Simulation summary

Formula & Space group & Case & Method & Result & experimental value \\
\hline
ScYN$_2$ & P3m1 & - & GGA-PBEsol & lattice parameter a 3.303 angstrom; c-axis length 16.17 angstrom; density ρ 5.279 g/cm³; mean nearest-neighbour distance 2.320 angstrom & - \\
MoWSeTe$_3$ & P3m1 & - & rev-vdW-DF2 & lattice parameter a 3.477 angstrom; c-axis length 13.81 angstrom; density ρ 8.516 g/cm³; mean nearest-neighbour distance 2.675 angstrom; shortest Se–neighbor distance in the first coordination shell 2.569 angstrom; distance from selenium to the furthest atom in its first coordination sphere 2.569 angstrom & - \\
InGa5P3As3 & Cm & - & GGA-PBEsol & lattice parameter a 14.73 angstrom; lattice parameter b 3.965 angstrom; c-axis length 9.484 angstrom; density ρ 4.870 g/cm³; mean nearest-neighbour distance 2.401 angstrom; angle between the a and c axes of the conventional cell 106.0 deg & - \\
DyFeSn2 & Cmcm & - & GGA-PBE & lattice parameter a 4.415 angstrom; lattice parameter b 16.89 angstrom; c-axis length 9.495 angstrom & - \\
ordered InSe$_{0.75}$S$_{0.25}$ & Cm & +3% biaxial strain in the (100) plane & PBE+D3(BJ) & lattice parameter a 16.26 angstrom; lattice parameter b 4.119 angstrom; c-axis length 7.131 angstrom; density ρ 5.119 g/cm³; mean nearest-neighbour distance 2.642 angstrom; shortest Se–neighbor distance in the first coordination shell 2.677 angstrom & - \\
NiCo$_2$RuSi$_8$ & R3m & +2.25% biaxial strain in the (0001) plane & GGA-PBE & lattice parameter a 3.894 angstrom; c-axis length 37.94 angstrom; density ρ 5.023 g/cm³; mean nearest-neighbour distance 2.333 angstrom; shortest Ru–neighbor distance in the first coordination shell 2.419 angstrom; distance from ruthenium to the furthest atom in its first coordination sphere 2.525 angstrom & - \\
C14 Laves phase Fe$_2$Ti & - & - & GGA-PBEsol & lattice parameter a 4.657 angstrom; c-axis length 7.648 angstrom; density ρ 7.379 g/cm³; mean nearest-neighbour distance 2.436 angstrom; shortest Ti–neighbor distance in the first coordination shell 2.725 angstrom; distance from titanium to the furthest atom in its first coordination sphere 2.867 angstrom & a = 4.77, c = 7.75 Å (C14) \\
Ti$_2$ZrN$_3$ & Immm & - & GGA-PBEsol & lattice parameter a 3.059 angstrom; lattice parameter b 4.350 angstrom; c-axis length 9.197 angstrom; density ρ 6.214 g/cm³; mean nearest-neighbour distance 2.120 angstrom & - \\
Mn$_{17}$Er$_2$B$_3$ & R-3m & - & GGA-PBE & lattice parameter a 8.605 angstrom; c-axis length 12.44 angstrom & - \\
GeZn$_2$PSb & P4mm & at 1.5 GPa & GGA-PBE & lattice parameter a 3.928 angstrom; c-axis length 7.072 angstrom; density ρ 5.420 g/cm³; mean nearest-neighbour distance 2.671 angstrom; shortest Zn–neighbor distance in the first coordination shell 2.603 angstrom; distance from zinc to the furthest atom in its first coordination sphere 2.984 angstrom & - \\
Sr5Fe2CrO10 & Fmm2 & - & PBE+U & lattice parameter a 7.765 angstrom; lattice parameter b 17.86 angstrom; c-axis length 7.791 angstrom & - \\
Sn$_2$CSiO$_8$ & C2 & +3% biaxial strain in the (100) plane & GGA-PBE & lattice parameter a 6.724 angstrom; lattice parameter b 7.005 angstrom; c-axis length 7.541 angstrom; density ρ 3.793 g/cm³; mean nearest-neighbour distance 1.599 angstrom; shortest Sn–neighbor distance in the first coordination shell 1.965 angstrom & - \\
ZnHg$_6$S$_7$ & I-4m2 & at 1 GPa & DFT-LDA & lattice parameter a 4.036 angstrom; c-axis length 40.46 angstrom; density ρ 7.527 g/cm³; mean nearest-neighbour distance 2.470 angstrom; shortest Zn–neighbor distance in the first coordination shell 2.328 angstrom; distance from zinc to the furthest atom in its first coordination sphere 2.328 angstrom & - \\
In$_4$CuAg & I422 & -1% biaxial strain in the (110) plane & GGA-PBEsol & lattice parameter a 6.789 angstrom; c-axis length 5.291 angstrom; density ρ 8.591 g/cm³; mean nearest-neighbour distance 2.803 angstrom; shortest Cu–neighbor distance in the first coordination shell 2.646 angstrom; distance from copper to the furthest atom in its first coordination sphere 2.899 angstrom & - \\
Zn$_2$Hg$_2$S$_3$Te & P3m1 & - & GGA-PBE & lattice parameter a 4.132 angstrom; c-axis length 13.90 angstrom; density ρ 6.108 g/cm³; mean nearest-neighbour distance 2.497 angstrom; shortest Zn–neighbor distance in the first coordination shell 2.367 angstrom; distance from zinc to the furthest atom in its first coordination sphere 2.675 angstrom & - \\
SnGe5 & P3m1 & at 1.5 GPa & GGA-PBE & lattice parameter a 4.148 angstrom; c-axis length 10.18 angstrom; density ρ 5.274 g/cm³; mean nearest-neighbour distance 2.504 angstrom; shortest Ge–neighbor distance in the first coordination shell 2.471 angstrom; distance from germanium to the furthest atom in its first coordination sphere 2.659 angstrom & - \\